DFT results

alpha-Al2O3 (space group R-3c), C on Al's site next to Zn on Al's site, charge +3, spin 3/2, about C3 symmetry, nucleus: O with 3 Al at 1.86 to 1.94 Å, with the most spin, mean of 3 alike; HSE (remark: a state with opposed spins is lower; the ground state is unsure); ¹⁷O A-tensor eigenvalue of smallest magnitude: 24.8 MHz; oxygen-17 hyperfine interaction tensor eigenvalue with the middle absolute value: 24.9 MHz; ¹⁷O A-tensor eigenvalue of largest magnitude: -95.3 MHz; core contribution to the ¹⁷O Fermi contact term: 33.5 MHz
aqueous half-reaction [TiOCl3(OH)]²⁻ + H2O + H⁺ + e⁻ ⇌ [TiCl3(OH)2(H2O)]²⁻; LC-ωPBE-D3(BJ)/SMD//B3LYP-D4 with no outer waters (remark: the same calculation in ωB97M-V/SMD missed its lab check; the method's mean absolute error on like measurements is 0.44 V); standard half-cell reduction potential versus SHE: -0.20 V